{"formula": "LaIrSbO6", "sg": "P312", "case": "neutral F interstitial, 27-atom cell", "xc": "HSE12s", "remark": "doubtful", "total spin moment per cell [Bohr magnetons]": 0.000, "maximum spin magnetic moment on a single atom [Bohr magnetons]": 1.270}
{"formula": "RbFeS2", "sg": "C2/m, no. 12", "case": "Cl_S center (2-fold site), site fraction 1/20", "xc": "N12-SX", "total spin moment per cell [Bohr magnetons]": 1, "maximum spin magnetic moment on a single atom [Bohr magnetons]": 3.183}
{"formula": "HgCoC4N4S4", "sg": "C2, no. 5", "case": "neutral H_i center, simulation box of 28 atoms", "xc": "GGA-PBEsol", "remark": "doubtful: it relaxed to a cell whose proportions differ from the given one's by over 8%", "total spin moment per cell [Bohr magnetons]": 5, "maximum spin magnetic moment on a single atom [Bohr magnetons]": 2.224}
{"formula": "monoclinic HfO2", "sg": "P21/c, no. 14", "case": "Mg_Hf center, 12.5% Mg doping", "xc": "r²SCAN", "total spin moment per cell [Bohr magnetons]": 2, "maximum spin magnetic moment on a single atom [Bohr magnetons]": 0.617}
{"formula": "InAlB2N4", "sg": "Pm, no. 6", "case": "neutral v_B center (site 1 of 2), simulation box of 32 atoms", "xc": "r²SCAN", "total spin moment per cell [Bohr magnetons]": 3, "maximum spin magnetic moment on a single atom [Bohr magnetons]": 0.527}
{"formula": "YSc2AlO6", "sg": "R3, no. 146", "case": "neutral Cu_i center, simulation box of 40 atoms", "xc": "r²SCAN", "total spin moment per cell [Bohr magnetons]": 1, "maximum spin magnetic moment on a single atom [Bohr magnetons]": 0.210}
{"formula": "BaZn2Si2O7", "sg": "Cmcm, no. 63", "case": "Sb_Si center, site fraction 1/4", "xc": "AM05", "total spin moment per cell [Bohr magnetons]": 0.999, "maximum spin magnetic moment on a single atom [Bohr magnetons]": 0.182}
{"formula": "CsZn2BO3Cl2", "sg": "R32, no. 155", "case": "neutral B_i center, simulation box of 36 atoms", "xc": "PBEsol+D3", "total spin moment per cell [Bohr magnetons]": 1, "maximum spin magnetic moment on a single atom [Bohr magnetons]": 0.362}
{"formula": "AgBC4N4", "sg": "P-43m, no. 215", "case": "Zn_Ag center, 25% Zn doping", "xc": "r²SCAN+rVV10", "total spin moment per cell [Bohr magnetons]": 1, "maximum spin magnetic moment on a single atom [Bohr magnetons]": 0.032}
{"formula": "CsCaMnCl6", "sg": "C2, no. 5", "case": "Se_Cl center (site 1 of 3), site fraction 1/18", "xc": "r²SCAN", "total spin moment per cell [Bohr magnetons]": 11, "maximum spin magnetic moment on a single atom [Bohr magnetons]": 4.175}
{"formula": "roquesite (CuInS2)", "case": "Ta_In center, site fraction 1/8", "xc": "r²SCAN+D3(BJ)-ATM", "total spin moment per cell [Bohr magnetons]": 1.926, "maximum spin magnetic moment on a single atom [Bohr magnetons]": 0.968}
{"formula": "Zr2TiGeO8", "sg": "Cmm2, no. 35", "case": "N_O center (site 1 of 4), site fraction 1/16", "xc": "GGA-PBEsol", "total spin moment per cell [Bohr magnetons]": 0.999, "maximum spin magnetic moment on a single atom [Bohr magnetons]": 0.533}